Simulation summary

We ran HSE06 on Ag4AlGaB2S8 in C2 and found that its volume is 18.7 Å³ per atom.
We ran vdW-DF2 on orthorhombic germanium(II) sulfide in Pnma, no. 62 (+5.4% shear strain between [100] and [010]) and found that its mean electron mass is 0.42 electron masses.
We ran r²SCAN on Ba4BiO6 in R-3c, no. 167 and found that its volume is 19.1 Å³ per atom.
We ran r²SCAN+D3(BJ) on niobium(V) iodide in P-1, no. 2 and found that its calculated smallest direct gap is 1.019 eV.
When Cs2KInCl4 in Cm, no. 8 is calculated with HSE06, the calculated smallest direct gap is 3.793 eV.
We ran PBEsol on Pt3CoGe4 in Pm, no. 6 and found that its lowest optical phonon at the zone centre (negative if imaginary) is 66.48 cm⁻¹.
When Ti3Rh5Al4 in Pmm2, no. 25 is calculated with OFR2, the density of states within about 0.4 eV of the Fermi level is 0.566 states/eV per atom.
We ran PBEsol on Fe2Ni7 in P-62m, no. 189 (+2.4% biaxial strain in the (10-10) plane) and found that its net moment is 1.07 μB per atom.
We ran SG4 on Al3Se2S in C2/m, no. 12 (C2/m order) (remark: doubtful: it includes the strain energy of another functional's geometry) and found that its energy of formation is -0.44 eV per atom.
We ran mBJ on Cd2Zn5Se7 in R3m, no. 160 and found that its calculated smallest direct gap is 2.213 eV.
We ran SevenNet-l3i5 (machine-learned potential) on Hf3MoSe6 in R-3, no. 148 and found that its shear modulus (Hill average) is 38.02 GPa, its Young's modulus (Hill average) is 96.68 GPa, its elastic constant C11 is 109.5 GPa, its elastic constant C12 is 45.46 GPa, its elastic constant C13 is 54.18 GPa and its elastic constant C33 is 108.7 GPa.
When La4Si2O in I4/mmm, no. 139 is calculated with MACE-MPA-0 (machine-learned potential), the volume is 26.5 Å³ per atom.
When Hg2Mg5S7 in I-4m2, no. 119 is calculated with r²SCAN, the elastic constant C13 is 52.78 GPa, the elastic constant C33 is 70.74 GPa, the elastic constant C44 is 28.22 GPa, the Poisson's ratio (Hill average) is 0.357, the longitudinal speed of sound in a polycrystal is 4.745 km/s and the transverse speed of sound in a polycrystal is 2.239 km/s.
When germanium(IV) bromide in I-42m, no. 121 (at 4.5 GPa) is calculated with rVV10 (remark: doubtful), the hole mass (harmonic mean over directions) is 0.592 m_e.
We ran optB88-vdW on HfCuGa2 in Cmcm, no. 63 and found that its density of states within about 0.2 eV of the Fermi level is 0.462 states/eV per atom.
We ran r²SCAN on H-type lanthanum pyrosilicate (+1.6% uniaxial strain along [010]) and found that its energy relative to the unstrained cell is 1.512 meV/atom and its uniaxial stress, positive in tension is 2.267 GPa.
When NbVPt2 in P4/mmm is calculated with PET-OMat-S (machine-learned potential), the elastic constant C44 is 141.1 GPa, the Poisson's ratio (Hill average) is 0.276, the longitudinal speed of sound in a polycrystal is 5.175 km/s, the transverse speed of sound in a polycrystal is 2.880 km/s and the elastic Debye temperature is 383.8 K.
When Fe2Mo in P63/mmc, no. 194 is calculated with LDA, the spin polarisation near the Fermi level is 8.62 % and the largest spin moment on one atom is 0.905 μB.
We ran vdW-DF3-opt1 on Ta3WTi2C6 in P-3m1, no. 164 (+1% uniaxial strain along [11-20]) and found that its density of states within about 0.4 eV of the Fermi level is 0.333 states/eV per atom, its energy relative to the unstrained cell is 1.583 meV/atom and its uniaxial stress, positive in tension is 4.735 GPa.
When KAgCl3 in R-3c, no. 167 (-1.6% biaxial strain in the (0001) plane) is calculated with PET-OMat-S (machine-learned potential), the energy relative to the unstrained cell is 1.931 meV/atom and the mean in-plane stress, positive in tension is -0.732 GPa.
When SrIrNi in Imma, no. 74 (+1.6% uniaxial strain along [100], other dimensions held) is calculated with r²SCAN, the density of states within about 0.2 eV of the Fermi level is 0.721 states/eV per atom, the energy relative to the unstrained cell is 3.175 meV/atom and the uniaxial stress, positive in tension is 3.199 GPa.
When KSrSb in P4/nmm, no. 129 is calculated with LAK (remark: doubtful), the mean electron mass is 0.26 electron masses.
We ran PBEsol on V5Si3 in I4/mcm and found that its density is 5.555 g/cm³, its mean distance to the nearest neighbour is 2.430 Å, its lattice constant a is 9.309 Å, its lattice constant c is 4.677 Å and its mean distance from the V site to its first shell of neighbours is 2.739 Å. When it is measured, the density is 5.33 g/cm³ (tetragonal, W5Si3 type, high-temperature phase) and a = 9.429, c = 4.757 Å.
When C22H14N2O2S in C2/c, no. 15 (+0.8% biaxial strain in the (100) plane) is calculated with rVV10, the energy relative to the unstrained cell is 0.119 meV/atom and the mean in-plane stress, positive in tension is 0.153 GPa.
When carbon disulphide in C2/c, no. 15 is calculated with r²SCAN+D3(BJ), the density is 1.592 g/cm³, the mean distance to the nearest neighbour is 1.552 Å, the lattice constant a is 8.006 Å, the lattice constant b is 7.970 Å, the lattice constant c is 5.824 Å and the β of the conventional cell is 121.3 °. As measured, CS2 (Cmce) has a density of 1.554 g/cm³.
We ran PBEsol on LiYbAg2Sb2 in P-3m1 and found that its volume is 21.3 Å³ per atom.
When MnFeGe in Pmmn, no. 59 (+2.4% biaxial strain in the (001) plane, other dimensions held) is calculated with LDA, the energy relative to the unstrained cell is 16.45 meV/atom and the mean in-plane stress, positive in tension is 8.559 GPa.
When NpNi2Ge2 in I4/mmm, no. 139 is calculated with PBEsol (remark: not the ground state), the net moment is 0.75 μB per atom.
We ran r²SCAN on LaCuAg3Si2 in Amm2, no. 38 (-3% biaxial strain in the (001) plane) (remark: doubtful) and found that its energy relative to the unstrained cell is 13.53 meV/atom.
When C5H5Cl3Zr in P21/m (at 1.5 GPa) is calculated with r²SCAN+D3(BJ)+SOC, the volume is 13.4 Å³ per atom.
We ran r²SCAN on PtCuPTe2 in Cmc21, no. 36 (+1% biaxial strain in the (100) plane) and found that its longest distance from Te to its first shell of neighbours is 2.735 Å and its strain normal to the (100) plane is -0.867 %.
When AlPd6Te in P4/mmm, no. 123 is calculated with PET-OMat-S (machine-learned potential), the volume is 15.9 Å³ per atom.